Calculated properties

With DFT (LDA), we obtain for the BaTaRhO6(11-20) surface [P312] (t_film = 5.3 Å) a maximum site-projected spin moment of 0.000 μ_B.
With DFT-HSE06, we obtain for the SrAu6Ge(11-20) surface [R-3m] (t_film = 10.3 Å) an electronic DOS in a window of about ±0.2 eV centered on the Fermi energy of 0.218 states/eV per atom.
Calculations on Re incorporated on the W sublattice in scheelite-type BaWO4 [I4_1/a] (1 out of 4) with DFT (LDA) yield a net μ_spin per cell of 1 μ_B and a maximum site-projected spin moment of 0.575 μ_B.
Calculations on Cu incorporated on the Os sublattice in B2 OsSi (1 out of 16) with WC (remark: doubtful: it includes the strain energy of another functional's geometry) yield a substitution energy E_sub of 1.89 eV.
Calculations on Ga substituting for Pb (site 2 of 3) in Pb6CdTe7 [I4/mmm] (1 in 12) with DFT (LDA) (remark: doubtful: it includes the strain energy of another functional's geometry) yield a substitution energy E_sub of 0.68 eV.
With DFT-r2SCAN, we obtain for V5W4Ru [P4/mmm] a volume of 14.2 Å³/atom.
With DFT-PBEsol, we obtain for CaGe2 [P-3m1] an electronic DOS in a window of about ±0.4 eV centered on the Fermi energy of 0.231 states/eV per atom.
With DFT-PBEsol, we obtain for the (100) surface of IrRh2Co4 [C2/m] (8.5 Å film) a magnetization M of 1.23 Bohr magnetons per atom.
With DFT-r2SCAN, we obtain for Pb incorporated on the Sn sublattice in Pd7Sn [Fm-3m] (1 out of 4) an electronic DOS in a window of about ±0.4 eV centered on the Fermi energy of 1.086 states/eV per atom.
With MACE-MPA-0 (machine-learned potential), we obtain for neutral antisite Pd on the Ni sublattice in Pd9Ni2Te [P4/mmm] (24-atom supercell, referenced to the pure elements) an energy of formation of -0.19 eV.
Calculations on N substituting for S in PuS [Fm-3m] (1 in 16) with DFT-PBEsol yield an electronic DOS in a window of about ±0.4 eV centered on the Fermi energy of 2.628 states/eV per atom, an electron spin polarization in an energy window around E_F of 87.23 %, a net μ_spin per cell of 87.67 μ_B and a maximum site-projected spin moment of 4.788 μ_B.
Calculations on Cl substituting for Se in NbSeI3 [C2/c] (1 in 8) with r²SCAN+D3(BJ) yield a net μ_spin per cell of 1 μ_B and a maximum site-projected spin moment of 0.410 μ_B.